Computed values

## RhAsTe, (001) film, about 12 Å thick
LDA results
electron affinity (EA): 4.92 eV

## Zn3Mg2S4Se in I-4m2, (100) surface, 3.9 Å film
HSE06 results
electron affinity (EA): 3.00 eV

## Fr2Te3 in Cmc21, (110) surface, 20.8 Å film
r2SCAN+D4 results
electron affinity (EA): 3.12 eV

## InAl4P3Sb2 in R3m, (11-20) surface, 4.1 Å film
GGA-PBEsol results
electron affinity (EA): 3.77 eV

## Ag3LiCl4 in I-42m, (100) surface, 5.8 Å film
GGA-PBEsol results
electron affinity (EA): 4.39 eV

## Ge3Si2C in P3m1, (11-20) surface, 3.7 Å film
GGA-PBEsol results
electron affinity (EA): 4.36 eV

## SnTa2O6 in C2/m, (110) surface, 14.1 Å film
LDA results
electron affinity (EA): 3.32 eV

## Ba4SbBr5 in C2/m, (110) surface, 14.2 Å film
r²SCAN results
electron affinity (EA): 2.20 eV

## Hf2ZrS4Se2 in C2, sheet, 2 layers
r²SCAN results
electron affinity (EA): 5.14 eV

## InRhF6 in C2/m, sheet, 1 layer
rVV10 results
electron affinity (EA): 5.99 eV

## Mg2Si (dimagnesium silicide) in Fm-3m, (111) surface, 3.7 Å film
GGA-PBEsol results
electron affinity (EA): 2.82 eV

## ZnCd4STe4 in R3m, (11-20) surface, 4.4 Å film
LDA results
electron affinity (EA): 3.44 eV

## TiSr2O3F2 in P4/nmm, (100) surface, 5.6 Å film
HSE06 results
electron affinity (EA): 1.92 eV

## α-thorium chloride, (100) surface, 12.9 Å film
r²SCAN results
electron affinity (EA): 4.36 eV

## Al2Se3 (dialuminum triselenide), film, in (110) orientation,, about 7 Å thick
HSEsol results
electron affinity (EA): 3.75 eV

## BiZr2O2 in I4/mmm, (101) surface, 7.1 Å film
GGA-PBEsol results
electron affinity (EA): 2.43 eV

## ZnAgAsO4 in I-4, (100) surface, 5.0 Å film
r2SCAN+rVV10 results
electron affinity (EA): 3.97 eV

## Mg2CaP2O8 in P-3, (10-11) surface, 11.5 Å film
r²SCAN results
electron affinity (EA): 1.83 eV

## CsIF6 (cesium hexafluoroiodate(V)) in R-3, (11-20) surface, 16.2 Å film
r²SCAN results
electron affinity (EA): 3.09 eV

## KLuO2 in R-3m, (11-20) surface, 6.7 Å film
GGA-PBEsol results
electron affinity (EA): 1.45 eV

## In4P3As in P3m1, (11-20) surface, 8.4 Å film
HISS results
electron affinity (EA): 3.60 eV

## HgNO3I in Pnma, two-dimensional structure, 2 layers
PBEsol+D3(BJ) results
electron affinity (EA): 4.31 eV

## Co2CuSrF8 in Cmmm, (010) surface, 7.2 Å film
r²SCAN results
electron affinity (EA): 5.60 eV

## ZnTi8 in I4/mmm, (001) surface, 3.9 Å film
HSE06 results
electron affinity (EA): 3.47 eV